Computed values

Tl₃CeSb₂Se₆ (space group C2/m)
functional: r2SCAN+rVV10
field gradient Vzz (Sb): -2.07 ×10²¹ V/m²
field gradient's asymmetry (Sb): 0.26
quadrupole coupling size (Sb): 27.2 MHz
highest NQR line (Sb): 8.05 MHz

Mn₅B₂P (space group I4/mcm)
functional: r²SCAN
elastic constant (C11): 372 GPa
elastic constant (C12): 102 GPa
elastic constant (C13): 114 GPa
elastic constant (C33): 268 GPa
elastic constant (C44): 160 GPa
elastic constant (C66): 148 GPa